Computed values

* Ag3Sn (No. 59), (001)-oriented surface, D0a structure, axes b < c < a, 15.6 Å slab, relaxed in the 1×1 cell, cut between atomic planes 1.75 Å apart, with Ag and Sn outermost on both sides: r2SCAN work function 4.3 eV
* Ir (Fm-3m), (3 3 -1) surface, unreconstructed, vicinal to (110): r2SCAN+rVV10 on rescaled PBEsol geometries (remark: not checked against measurements) work function 5.1 eV
* platinum (No. 225), (112)-oriented surface, non-reconstructed, misoriented from the (111) plane: PBEsol (remark: not checked against measurements) work function 5.7 eV [experimental value: Pt (fcc, Fm-3m): work function 5.65 eV (polycrystal)]
* Co (Fm-3m), (111) surface, unreconstructed: LDA on rescaled PBEsol geometries (remark: not checked against measurements) work function 5.4 eV [experimental value: Co (fcc, Fm-3m): work function 5 eV]
* TiB2 (P6/mmm), (0001) surface, AlB2-type structure, 16.1 Å slab, relaxed in the 1×1 cell, cut between atomic planes 1.61 Å apart, with Ti outermost on one side and B on the other: r2SCAN (remark: r2SCAN probably overstates the clean faces' magnetism) work function (on the side cut with Ti outermost) 3.7 eV, work function (on the side cut with B outermost) 6.3 eV